According to r2SCAN meta-GGA, neutral oxygen in an interstitial position (O_{i}) in H6IrNaRa (F-43m) (36 atoms per supercell) has a net spin magnetization integrated over the cell of 2 μB and a largest atomic spin magnetic moment of 1.382 μB.

According to PET-MAD-S 1.6 (machine-learned potential), Sc8PdCu2 (C2/m) has a VRH shear modulus G of 32.71 GPa, a Young's modulus E in the Hill approximation of 84.59 GPa, a Hill-averaged Poisson ratio of 0.293, a longitudinal sound velocity v_l (polycrystalline) of 5.064 km/s, a S-wave velocity of the polycrystalline material of 2.740 km/s and a Debye temperature from elastic constants of 332.3 K.

At the HSE06 hybrid DFT level, a nitrogen-for-oxygen substitution (N_{O}) (site 1 of 4) in Nb2O8TiV (Imm2) (substituted fraction x = 1/24) shows an electronic density of states near the Fermi level (within about 0.4 eV) of 0.165 states/eV per atom, an electron spin polarization in an energy window around E_F of 77.15 %, a net spin magnetization integrated over the cell of 8 μB and a largest atomic spin magnetic moment of 1.854 μB.

At the SG4 level, AuBaO2(10-10) (R-3m) (thickness t = 10.9 Å) (remark: doubtful: it includes the strain energy of another functional's geometry) shows a surface energy σ of 0.52 J/m^2.

At the optPBE-vdW level, BaGeNi(001) (Cmce) (thickness t = 3.9 Å) (remark: doubtful: it includes the strain energy of another functional's geometry) shows a surface energy σ of 0.91 J/m^2.

According to HSE06 hybrid DFT, neutral antisite chromium on the boron sublattice (Cr_{B}) (site 2 of 3) in B2Cr (P63/mmc) (48-atom host supercell, Cr-rich regime) (remark: doubtful: it includes the strain energy of another functional's geometry) has a formation energy E_f of 6.44 eV.

According to HSE06 hybrid DFT, the (110) surface of Mg5ZnO6 (P-4m2) (4.0 Å film) has an ionization energy of 5.48 eV.

According to DFT (PBEsol), a neutral Si vacancy (site 2 of 5) in Ge2Si9C (Cm) (48-atom cell, from the pure elements) (remark: doubtful) has a formation energy E_f of 1.97 eV.

According to DFT (PBEsol), a platinum-for-nickel substitution (Pt_{Ni}) in CaGa8Ni4 (C2/m) (substituted fraction x = 1/8) has an electronic density of states near the Fermi level (within about 0.4 eV) of 0.361 states/eV per atom.

At the HSE06 hybrid DFT level, AuNbS3 (Cmcm) shows an electronic density of states near the Fermi level (within about 0.4 eV) of 0.022 states/eV per atom.

According to r2SCAN+D3(BJ)-ATM, the (100) surface of TiV2N (P4/nmm) (9.0 Å film) has a surface energy σ of 3.17 J/m^2.

At the DFT (PBEsol) level, a cobalt-for-zinc substitution (Co_{Zn}) (6-fold site) in ordered inverse spinel O4TiZn2 (substituted fraction x = 1/8) (remark: doubtful) shows a calculated maximum gap around the Fermi energy of 0.502 eV. Experimentally, undoped O4TiZn2 (cubic inverse spinel, Fd-3m) has an optical gap of 3.56 eV (direct Tauc plot, phase assigned within multiphase powder, diffuse reflectance Tauc plot).

According to MACE-MPA-0 (machine-learned potential), ordered Sc0.2In0.8N (I4/m) has a cell volume per atom of 12.7 Å^3/atom.

At the MACE-MPA-0 (machine-learned potential) level, a gold-for-magnesium substitution (Au_{Mg}) (site 1 of 3) in ordered Mg0.75Zn0.25O (Cm) (substituted fraction x = 1/12) shows a substitution energy E_sub of 6.53 eV.

According to PET-OMat-S (machine-learned potential), a vanadium-for-aluminum substitution in chalcopyrite AgAlS2 (I-42d) (substituted fraction x = 1/8) has a substitution energy E_sub of 1.35 eV.

According to TASK, AlAs2B(11-20) (R3m) (thickness t = 7.3 Å) has an E_vac − E_CBM of 3.96 eV.